{"compound": "a-InGaZnO₄ at a low density of 5.53 g/cm³", "system": "O atom (bonded to 1 In and 3 Zn; 2.30 Å from the defect) at an O vacancy (charge 0; the missing O was bonded to 1 In, 1 Ga and 2 Zn; nearest metals In at 1.9 Å, Zn at 2.0 Å, Zn at 2.2 Å, Ga at 2.3 Å and Zn at 3.6 Å)", "method": "HSE06 on r²SCAN geometries", "remark": "such values missed their lab check; a learned potential made the glass", "quadrupole coupling C_Q of ¹⁷O [MHz]": -1.13}